DFT results

## CoO(100) covered by TaN(10-10) [P-6m2]
r²SCAN+rVV10 results
shortest distance across the interface: 1.97 angstrom
interfacial dipole: 1.88 eV

## β-Al1.25Ga0.75O3–β-Al0.75In0.25GaO3 heterointerface, coherently strained to (010)-oriented β-Al0.75In0.25GaO3
a dielectric-dependent hybrid with spin–orbit coupling results
remark: this method failed a lab check: barrier for holes
valence band offset ΔE_v (positive if lower in β-Al0.75In0.25GaO3): -0.099 eV

## interface between Ru3Lu and a-ZrO2
r²SCAN with HSE06 band edges results
remark: a learned potential made the glass; doubtful
barrier height Φ_Bp: 3.883 eV

## LaPd5 on 3C-SiC(110)
r²SCAN with HSE06 band edges results
remark: this method failed its lab check
barrier height Φ_Bn: 0.51 eV
barrier height Φ_Bp: 1.71 eV

## I-42m Cu2CdSnTe4(001) on F-43m GaN(100)
r²SCAN+rVV10 results
interface separation energy: 2.08 J m⁻²
shortest distance across the interface: 1.85 angstrom
interfacial dipole: -1.96 eV

## MgB9N(0001) covered by NbRh3(111)
r²SCAN+rVV10 results
shortest distance across the interface: 2.20 angstrom
interfacial dipole: 0.71 eV

## Ga2AsSb(110) contacted by AuGa
r2SCAN meta-GGA results
interfacial energy: 0.59 J m⁻²

## Pd(111)–ZnO(10−10) (wurtzite structure) interface
r²SCAN+rVV10 results
remark: this method failed a lab check: a work of adhesion's change between two substrates
work of interfacial separation per unit area: 1.71 J m⁻²
W_adh (upper limit 2 × metal surface energy): 1.71 J m⁻²
contact angle θ: 95 deg

## Na2S(110) covered by Cu15Si4(110)
r²SCAN+rVV10 results
remark: this method failed a lab check: work of separation
interface separation energy: 1.42 J m⁻²

## GaSe on PdSe2
r²SCAN+rVV10 results
binding energy per unit area: 13.09 meV/Å^2
interlayer spacing: 3.367 angstrom
interfacial dipole: -0.099 eV

## Si(100) contacted by Ta5Si3, with interfacial Sr
r²SCAN with HSE06 band edges results
remark: this method failed its lab check
barrier height Φ_Bn: 0.34 eV
barrier height Φ_Bp: 0.78 eV

## Si0.09375Ge0.90625–AlAs0.9375Sb0.0625 heterointerface, coherently strained to (110)-oriented GaAs
HSE06 with spin–orbit coupling results
valence band offset ΔE_v (positive if lower in AlAs0.9375Sb0.0625): 1.040 eV
computed bandgap of Si0.09375Ge0.90625: 0.745 eV
computed bandgap of AlAs0.9375Sb0.0625: 1.765 eV

## Al0.6875Ga0.3125As0.3125Sb0.6875–Al0.5Ga0.5Sb heterointerface, coherently strained to (001)-oriented Al0.8125Ga0.1875Sb
HSE06 with spin–orbit coupling results
conduction band offset ΔE_c (positive if lower in Al0.6875Ga0.3125As0.3125Sb0.6875): 0.132 eV
valence band offset ΔE_v (positive if lower in Al0.5Ga0.5Sb): -0.113 eV
computed bandgap of Al0.6875Ga0.3125As0.3125Sb0.6875: 1.152 eV
computed bandgap of Al0.5Ga0.5Sb: 1.171 eV

## AlGaAs2(110) contacted by Ir2Si
r2SCAN meta-GGA results
interfacial energy: 1.12 J m⁻²

## interface between Lu3Ti and a-SiO2
r²SCAN with HSE06 band edges results
remark: a learned potential made the glass; doubtful
barrier height Φ_Bp: 5.854 eV

## ilmenite-type CaSnO3(01-12) covered by ZnTe(110)
r²SCAN+rVV10 results
interface separation energy: 0.55 J m⁻²
shortest distance across the interface: 1.98 angstrom
interfacial dipole: 1.18 eV